Calculated properties

Ga₂Ti₆O (space group Fm3̄m) by PBEsol (remark: without LO-TO splitting) => ω_max(Γ) 517 cm-1